HSE06 ΔSCF on r2SCAN+rVV10 geometries gives an N atom (in C16H41HfN4; bonded to H, 2 C and Hf; donating an H bond to O) of reacted Hf(NEt2)4 (turned into C16H41HfN4 (with H from the slab, on O)) on SiO$_{2}$ (amorphous, 4.1 surface OH per nm²) (surface concentration Γ = 0.34 nm⁻²) (remark: its lab check passed, but had no case like this; one small patch, and a learned potential made the glass; the surface is metastable, as it has a lower form; other products may be lower) a core-level N 1s binding energy (from the vacuum level of the adsorbate-free surface, calibrated to one measured line) of 405.26 eV.

r2SCAN ΔSCF on r2SCAN+rVV10 geometries predicts that a surface N atom (bonded to 2 Si, and to Hf of the adsorbate; 1.5 Å below the adsorbate-free surface's top heavy atom) beside the adsorbed product of the step N-HfCl3* + NH3 → N-HfCl2(NH2)* + HCl (earlier: HfCl4 binds at N-H and loses Cl as HCl) on NH$_{2}$/NH-terminated β-Si$_{3}$N$_{4}$(0001) with 6.0 NH$_{2}$ nm⁻² and 6.0 NH nm⁻² (surface concentration Γ = 0.67 nm⁻²) (remark: its lab check passed, but had no case like this; the product may have lower forms) has a core-level N 1s binding energy (from the vacuum level of the adsorbate-free surface, calibrated to one measured line) of 399.78 eV, a core-level N 1s binding-energy shift (relative to the substrate's own line) of -0.64 eV, an initial-state part of the N 1s shift (relative to the substrate's own line) of -0.51 eV and a final-state (screening) part of the N 1s shift (relative to the substrate's own line) of -0.13 eV.

HSE06 ΔSCF on r2SCAN+rVV10 geometries gives an N atom (in C6H18N3Zr; bonded to 2 C and Zr) of the adsorbed product of the step O-H* + Zr(NMe2)4 → O-Zr(NMe2)3* + HNMe2 on hydroxyl-covered monoclinic HfO$_{2}$($\bar{1}$11) with OH densities of 2.3 nm⁻² (terminal) and 2.3 nm⁻² (bridging) (surface concentration Γ = 0.76 nm⁻²) (remark: its lab check passed, but had no case like this; the product may have lower forms) a core-level N 1s binding energy (from the vacuum level of the adsorbate-free surface, calibrated to one measured line) of 402.75 eV.